Computed values

## cubic carbon (space group Fd$\bar{3}$m), ε_[001] = +0.8%, uniaxial
GW (G₀W₀@PBE) results
computed minimum vertical band gap: 7.281 eV
measured: unstrained C (diamond, Fd-3m): smallest direct gap 7.3 eV (298 K)